At the GGA-PBEsol level, In2Mg3Ge3(1 0 0) [Pnma] (another cut) shows a specific surface energy of 0.6 J m⁻².
At the GGA-PBEsol level, a neutral N vacancy in VTi7N8 [Fm-3m] shows a change in net magnetic moment per vacancy of 0.00 Bohr magnetons.
At the r2SCAN+rVV10 level, MoSb7As24Te48 [Cm] shows an elastic shear modulus of 14 GPa and an elastic modulus (E) of 35 GPa.
At the r²SCAN level, CrInO3 [R3c] shows a formation energy of -2.1 eV atom⁻¹.
According to r²SCAN, AlScZnO4 [Cmcm] has a total magnetic moment per atom of 0.0 μ_B/atom.
At the r2SCAN+rVV10 level, the (102) surface of Ge4S9 [Pca21] (remark: may be polar) shows a specific surface energy of 0.4 J m⁻².
According to r²SCAN, the (110) surface of W4Mo [I4/m] has a specific surface energy of 3.8 J m⁻².
According to r²SCAN, the (132) surface of MgZn2S3 [Fdd2] has a specific surface energy of 0.6 J m⁻².
At the HSE06 level, CON2S2 [P2_12_12_1] shows a calculated E_g (direct) of 3.48 eV.
According to r2SCAN+rVV10, Zn2MgAs2 [P-3m1] has a formation energy of -0.4 eV atom⁻¹.
According to HSE06, Nb2NiBa3O9 [P-3m1] has a calculated E_g (direct) of 4.47 eV.
At the GGA-PBEsol level, Be2AuTi2(1 1 1) [P4/mbm] shows a specific surface energy of 2.5 J m⁻².
According to r²SCAN, Y15VO32(0 0 1) [Cm] (remark: may be polar) has a specific surface energy of 0.8 J m⁻².
According to r²SCAN, a dilute N solute in Nb2TiC3 [C2/m] has a ΔH_sol(N on C site) of -1.51 eV, an enthalpy of solution of N substituting for C at the solubility limit of 0.37 eV and a change in supercell volume on replacing one carbon atom with nitrogen of -0.9 Å3.
According to r²SCAN, Ga3RuBa(1 1 0) [Pm-3m] has a work function φ of 3.3 eV.
According to r²SCAN, Ta3Zr2Si4 [P2_1/c] has a density of 9.36 g/cm3, an energy above the lowest-energy combination of other phases of -68 meV per atom, an energy of cohesion of 6.86 eV atom⁻¹ and a DOS at E_F of 0.30 per eV per atom.
At the r2SCAN+D4 level, Pt3Se4 [R-3m] shows a degree of elongation of the equilibrium particle shape of 1, an ECS flatness of 3.51, a fractional area of the dominant set of symmetry-equivalent faces on the Wulff polyhedron of 58 %, an average surface energy of the equilibrium crystal shape of 0.54 J m⁻², an energy of formation of a 5 nm nanocrystal of -0.278 eV atom⁻¹ and an ECS sphericity of 0.72.
According to r²SCAN, ilmenite-type MnMgO3 has a density of 4.39 g/cm3, an energy above the lowest-energy combination of other phases of -6 meV per atom and an energy of cohesion of 5.15 eV atom⁻¹.
At the HSE06+D3 level, In2CdGeP4 [I-42m] shows a formation energy of -0.2 eV atom⁻¹.
According to r2SCAN+rVV10, Tl3SiTe3(0 1 1) [P-1] has a specific surface energy of 0.3 J m⁻².
At the r²SCAN level, Hf2ScSb(1 0 0) [I-4] shows a specific surface energy of 1.5 J m⁻².
According to r²SCAN, W7Ta24Ti [Fmmm] has a formation energy of 0.0 eV atom⁻¹.
According to a hydrogen-like model (on r2SCAN+rVV10's band mass), Cu in an interstitial position in Sn2Zn2SbP3 [C2] (remark: a hydrogen-like estimate) has a donor energy level below the bottom of the conduction band of 0.01 eV and a deepest defect energy level (above the VBM or below the CBM, whichever is closer) of 0.01 eV.
At the r²SCAN level, CrIr5 [C2/m] shows a total magnetic moment per atom of 0.0 μ_B/atom.
At the r²SCAN level, Nb8La3O24 [C2/m] shows a density of 5.22 g/cm3, an energy above the lowest-energy combination of other phases of 12 meV per atom, an energy of cohesion of 6.90 eV atom⁻¹ and a DOS at E_F of 0.08 per eV per atom.
At the r2SCAN+rVV10 level, RhMn2 [I4/mmm] shows a maximum local magnetic moment of 3.76 Bohr magnetons, a saturation magnetization of 0.00 T, a spin polarization ratio at the Fermi energy (absolute value) of 0.00 % and an energy advantage of parallel spin alignment over the best alternative arrangement of -298 meV per magnetic atom.
According to GGA-PBEsol, a dilute V solute in Hf4C3N [R-3m] has an enthalpy of solution of V substituting for Hf of -0.10 eV, an enthalpy of solution of V substituting for Hf at the solubility limit of 1.08 eV and a change in supercell volume on replacing one hafnium atom with vanadium of -6.5 Å3.
At the r2SCAN+U level, Sc4V2O9 [P-3c1] shows an E_f(V_O) at the surface of 5.62 eV.
According to r²SCAN, HeV12Mo24C24 [R-3] (no spin) has a mean atomic volume of 11 Å3/atom.
According to r²SCAN, InAuHo [P-62m] has a density of 11.78 g/cm3, an energy above the lowest-energy combination of other phases of -62 meV per atom and a DOS at E_F of 0.33 per eV per atom.
According to r²SCAN, Sc4Sn2C [I4/mmm] has a mean atomic volume of 21 Å3/atom.
According to a fit to the RPA's screening (on r2SCAN's bands), BaZnAsF [P4/nmm] has an inverse range of the dielectric screening of 1.23 Å⁻¹.